DFT results

| Crystal | Symmetry | System | Functional | Strain energy [meV per atom] | σ (uniaxial, tension positive) [GPa] |
|---|---|---|---|---|---|
| BiSbSe2Te | R3m | uniaxial [1-100] strain of +1% | PET-OMAD-S+D3(BJ) (machine-learned potential) | 0.502 | 0.581 |